{"formula": "Sc2SbBi", "sg": "P63/mmc", "xc": "DFT-r2SCAN", "remark": "doubtful", "density of states N(E) averaged over approximately E_F ± 0.4 eV [states/eV per atom]": 0.206}